Computed values

rev-vdW-DF2 on r2SCAN+rVV10 geometries run on GeSe with an amorphous structure, reaction Ge-Ge + CH3OH → Ge-OCH3 + H-Ge of one molecule with one Ge-Ge bond, for one 2.52 Å Ge–Ge bond giving a low transition state and a low product, where the attacked Ge has 3 Se and 1 Ge nearest neighbours and the leaving Ge has 2 Se and 2 Ge at 96°, 102° and 140° to the bond (remark: not checked against measurements; a learned potential made the glass) finished: E(pre-reaction complex) − E(empty glass) − E(free molecule) = 0.00 eV
r2SCAN on r2SCAN+rVV10 geometries run on amorphous SiOC (9 at.% C, no H, modeled as Si42C10O64), reaction Si-C + HCl → Si-Cl + H-C of one molecule with one Si-C bond, at a single Si–C bond (length 1.88 Å) picked for a low-lying product, the Si attacked having 3 O and 1 C bonded and the C leaving having 4 Si, angled 108°, 110° and 128° to the bond (remark: not checked against measurements; the glass is a bond-switching model) finished: E(pre-reaction complex) − E(empty glass) − E(free molecule) = -0.22 eV